Calculated properties

r²SCAN+U predicts that Mg(VO)4(PO4)4 in P1, No. 1 has an electrons per atom (filled shells, V 3d) of 2.9, a band centre from the valence band top (filled shells, V 3d) of -4.59 eV, an electrons per atom (filled shells, P 3p) of 1.0, a band centre from the valence band top (filled shells, P 3p) of -6.66 eV, an electrons per atom (filled shells, O 2p) of 4.9 and a band centre from the valence band top (filled shells, O 2p) of -4.31 eV. r²SCAN+rVV10 gives RbHg2F in Cmcm, No. 63 an electrons per atom (filled shells, Rb 4p) of 6.0, a band centre from the valence band top (filled shells, Rb 4p) of -9.35 eV, an electrons per atom (filled shells, Hg 5d) of 10, a band centre from the valence band top (filled shells, Hg 5d) of -6.37 eV, an electrons per atom (filled shells, F 2p) of 5.8 and a band centre from the valence band top (filled shells, F 2p) of -2.27 eV. r²SCAN+rVV10 predicts that arsenic trioxide (As2O3) in P2_1, No. 4 has an electrons per atom (filled shells, As 4s) of 1.4, a band centre from the valence band top (filled shells, As 4s) of -7.31 eV, an electrons per atom (filled shells, As 4p) of 1.7, a band centre from the valence band top (filled shells, As 4p) of -4.15 eV, an electrons per atom (filled shells, O 2p) of 4.9 and a band centre from the valence band top (filled shells, O 2p) of -3.68 eV. r²SCAN gives MoSI in F-43m, No. 216 an electrons per atom (filled shells, Mo 4d) of 5.2, a band centre from the valence band top (filled shells, Mo 4d) of -2.59 eV, an electrons per atom (filled shells, S 3p) of 4.3, a band centre from the valence band top (filled shells, S 3p) of -3.80 eV, an electrons per atom (filled shells, I 5p) of 5.1 and a band centre from the valence band top (filled shells, I 5p) of -3.18 eV.